Computed values

Task: estimate the HSE06 result for a Si atom (bonded to 4 O at 1.59 to 1.65 Å; 4.0 Å from the defect's centre; 2.2 Å into the amorphous SiO2 from the interface) at an O dangling bond (backed by one Si) (charge +1; 4.2 Å into the amorphous SiO2 from the interface) in a stack of SiO2 on Si(111) (remark: one small model of the interface; atoms move off their sites; the defect has rebonded away from its first site).
Answer: q_IAO(Si) in the ground state 1.84 e

Q: What does HSE06 give for a Si atom (bonded to 1 F at 1.63 Å, 1 O at 1.65 Å, 1 Si at 2.35 Å and 1 Ge at 2.43 Å; bonded to the added F; 0.3 Å into the Si0.75Ge0.25 from the Si0.75Ge0.25/SiO2 interface at the channel's upper face) at an O vacancy with added 2 F (charge 0; 0.2 Å into the Si0.75Ge0.25 from the Si0.75Ge0.25/SiO2 interface at the channel's upper face) in a stack of HfO2/SiO2 on Si0.75Ge0.25(001) strained to Si (remark: one small model of the interface; the alloy is an ordered stand-in)?
A: The q_IAO(Si) in the ground state is 1.13 e.

Q: What does HSE06 give for a Si atom (bonded to 1 B at 2.08 Å and 3 Si at 2.32 to 2.37 Å; bonded to the added B; 1.9 Å into the Si from the interface) at a Si dangling bond (backed by two Si and one O) with B in place of the Si (charge 0; 0.9 Å into the Si from the interface) in a stack of HfO2 on Si(001) (remark: one small model of the interface)?
A: The q_IAO(Si) in the ground state is -0.01 e.

Task: estimate the HSE06 result for a Si atom (bonded to 3 O at 1.60 to 1.64 Å and 1 Si at 2.28 Å; 2.6 Å from the defect's centre; 2.5 Å into the amorphous SiO2 from the interface) at an O vacancy (charge 0; 1.3 Å into the amorphous SiO2 from the interface) in a stack of amorphous SiO2 on (-201) β-Ga2O3 (remark: one small model of the interface).
Answer: q_IAO(Si) in the ground state 1.41 e

Q: What does HSE06 give for a Si atom (bonded to 1 H at 1.56 Å and 3 Si at 2.33 to 2.34 Å; bonded to the added H; 7.7 Å into the Si0.75Ge0.25 from the interface) at interstitial H (charge +1; 6.8 Å into the Si0.75Ge0.25 from the interface) in a stack of SiO2 on Si0.75Ge0.25(001) biaxially strained to the Si lattice constant (remark: one small model of the interface; the alloy is an ordered stand-in)?
A: The q_IAO(Si) in the ground state is 0.21 e.

Task: estimate the HSE06 result for a Si atom (bonded to 1 O at 1.66 Å, 1 Ge at 2.32 Å and 2 Si at 2.32 to 2.61 Å; 1.4 Å from the defect's centre; 0.9 Å into the Si0.5Ge0.5 from the interface) at an O vacancy (charge 0; 0.4 Å into the Si0.5Ge0.5 from the interface) in a stack of SiO2 on Si0.5Ge0.5(001) biaxially strained to the Si lattice constant (remark: one small model of the interface; the alloy is an ordered stand-in).
Answer: q_IAO(Si) in the ground state 0.58 e

Task: estimate the HSE06 result for a Si atom (bonded to 3 O at 1.60 to 1.62 Å and 1 N at 1.86 Å; 2.4 Å from the defect's centre; 2.6 Å into the amorphous SiO2 from the interface at the Si face (0001) of 4H-SiC) at interstitial H (charge +1; 1.4 Å into the amorphous SiO2 from the interface at the Si face (0001) of 4H-SiC) in a stack of nitrogen-containing SiO2 on the ±(0001) surfaces of 4H-SiC (remark: one small model of the interface).
Answer: q_IAO(Si) in the ground state 1.75 e

Q: What does HSE06 give for a Si atom (bonded to 3 N at 1.74 to 1.82 Å and 1 Si at 2.44 Å; 1.8 Å from the defect's centre; 4.6 Å into the amorphous Si3N4 from the interface at the metal face (0001) of Al0.25Ga0.75N) at an N vacancy (charge +1; 5.3 Å into the amorphous Si3N4 from the interface at the N face (000-1) of Al0.25Ga0.75N) in a stack of Si3N4 on the polar faces of Al0.25Ga0.75N (remark: one small model of the interface; includes a wider rearrangement of the stack)?
A: The q_IAO(Si) in the ground state is 1.05 e.

Q: What does HSE06 give for a Si atom (bonded to 4 O at 1.58 to 1.65 Å; 3.1 Å from the defect's centre; 6.1 Å into the amorphous SiO2 from the other interface) at an O vacancy (charge +2; 4.8 Å into the amorphous SiO2 from the interface) in a stack of Al2O3 on SiO2 (both amorphous) (remark: one small model of the interface; atoms move off their sites)?
A: The q_IAO(Si) in the ground state is 1.85 e.

Q: What does HSE06 give for a Si atom (bonded to 4 Si at 2.34 to 2.38 Å; 2.7 Å from the defect's centre; 1.8 Å into the Si from the Si/SiO2 interface at the channel's upper face) at interstitial H (charge -1; 0.9 Å into the Si from the Si/SiO2 interface at the channel's upper face) in a stack of HfO2/SiO2 on Si(001) (remark: one small model of the interface)?
A: The q_IAO(Si) in the ground state is -0.17 e.

Task: estimate the HSE06 result for a Si atom (bonded to 3 O at 1.58 to 1.69 Å and 1 F at 1.61 Å; bonded to the added F; 0.3 Å into the amorphous SiO2 from the interface) at an O vacancy with added H and F (charge +2; 0.3 Å into the amorphous InGaZnO4 from the interface) in a stack of SiO2 on InGaZnO4 (both amorphous) (remark: one small model of the interface; includes a wider rearrangement of the stack).
Answer: q_IAO(Si) in the ground state 1.85 e

Task: estimate the HSE06 result for a Si atom (bonded to 1 H at 1.50 Å and 3 O at 1.61 to 1.63 Å; bonded to the added H; 1.1 Å into the amorphous SiO2 from the interface) at interstitial H (charge -1; 0.5 Å into the amorphous SiO2 from the interface) in a stack of monoclinic HfO2(001)/amorphous SiO2 stack (remark: one small model of the interface).
Answer: q_IAO(Si) in the ground state 1.62 e